Calculated properties

Q: What does r2SCAN give for tetragonal La5Rh4Si10 (space group P4/mbm, #127)?
A: The heat of formation is -0.80 eV per atom.

Task: estimate the r2SCAN result for tetragonal YbPd2As2 (space group I4/mmm, #139).
Answer: DOS at E_F with SOC 0.73 per eV per atom

Q: What does r2SCAN+rVV10 give for Al2Se2ICl (space group Cm)?
A: The heat of formation is -1.12 eV per atom.

Task: estimate the r2SCAN result for orthorhombic LiNi3Si (space group Cmcm, #63).
Answer: Fermi-level density of states 0.59 per eV per atom

Task: estimate the r2SCAN result for monoclinic Cd(NO3)(OH) (space group P21/c, #14).
Answer: V_zz at the H nucleus 3.81 ×10²¹ V/m², EFG asymmetry parameter η at the H site 0.03, modulus of the hydrogen nuclear quadrupole coupling e²Qq/h 0.264 MHz and highest H NQR frequency 0.200 MHz

Task: estimate the r2SCAN result for cubic Ti2MoPt (space group Fm-3m, #225) (remark: metallic, and in good metals electrons carry most of the heat).
Answer: bulk/shear modulus ratio 2.16, longitudinal acoustic velocity 5.66 km/s, transverse wave speed c_T 3.03 km/s, average elastic wave velocity v_m 3.38 km/s, Debye temperature (Θ_D) 405 K and minimum lattice contribution to the thermal conductivity 1.1 W/mK

Q: What does r2SCAN give for orthorhombic Au5CdAl2 (space group Immm, #71)?
A: The partial DOS of Au 5d states at E_F per eV and Au atom is 0.079, the partial DOS of Cd 4d states at E_F per eV and Cd atom is 0.005 and the partial DOS of Al 3p states at E_F per eV and Al atom is 0.38.

Q: What does r2SCAN give for cubic LiSrIrH6 (space group F-43m, #216)?
A: The density of states effective mass for electrons is 1.1 m0, the N_C (300 K) is 2.9e+19 cm⁻³, the energy separation between the two lowest conduction bands is 3.03 eV, the effective hole mass is 18 m0, the m*_DOS,h is 47 m0 and the effective density of states in the valence band at 300 K is 8.2e+21 cm⁻³.